Within rev-vdW-DF2, Pd_Se in free-standing monolayer 2H-MoSe2 is found to have a stable defect charge q (EF = midgap) of 0.00 e.